With r²SCAN, we obtain for an O atom (neighbours Ga at 1.89 Å (which has 4 O), Ga at 1.96 Å (4 O), Ga at 2.01 Å (4 O); 1.77 Å from the defect) at an O vacancy (charge +2; the missing O was bonded to 2 Ga and 1 Zn; nearest metals Ga at 1.8 Å, Ga at 2.0 Å, Zn at 2.3 Å, Zn at 3.0 Å and Zn at 3.7 Å) in low-density amorphous InGaZnO4 (5.24 g/cm³) (remark: not checked against measurements; a learned potential made the glass; includes a lasting rearrangement of the glass; without the cell's charged background, about 0.2 eV higher per unit of positive charge; with the core hole its sign may differ) an initial-state O 1s binding-energy shift (relative to its element's mean in the defect-free film) of 0.73 eV and an initial-state O 1s binding-energy shift (relative to the same atom without the defect) of 0.74 eV.

With r²SCAN, we obtain for an O atom (bonded to 1 In, 1 Ga and 1 Zn; 2.95 Å from the defect) at interstitial H (charge -1; as a hydroxyl; nearest metals Ga at 2.4 Å, In at 2.7 Å, In at 2.8 Å, Zn at 3.0 Å and In at 3.0 Å) in amorphous In-Ga-Zn-O (In:Ga:Zn = 1:1:2) (remark: not checked against measurements; a learned potential made the glass; it may ionize in a larger cell; metals trap two of the electrons, and in HSE06 such forms are almost never as stable as charge +1; includes a lasting rearrangement of the glass; without the cell's charged background, about 0.2 eV higher per unit of positive charge; with the core hole its sign may differ) an initial-state O 1s binding-energy shift (relative to its element's mean in the defect-free film) of -0.41 eV and an initial-state O 1s binding-energy shift (relative to the same atom without the defect) of 0.15 eV.